Computed values

A surface Hf atom (bonded to 6 O, and to O of the adsorbate; 1.2 Å below the adsorbate-free surface's top heavy atom) beside intact adsorbed CO2 on clean (001)-oriented monoclinic HfO2 surface (adsorption density 0.95 nm⁻²) was studied in r2SCAN ΔSCF on r2SCAN+rVV10 geometries (remark: its lab check passed, but had no case like this; the surface is metastable, as it has a lower form; less sure for a transition metal in a compound), where its core-level Hf 4f7/2 binding-energy shift (relative to the substrate's own line) equals 0.32 eV, its initial-state part of the Hf 4f7/2 shift (relative to the substrate's own line) equals 0.15 eV and its final-state (screening) part of the Hf 4f7/2 shift (relative to the substrate's own line) equals 0.17 eV.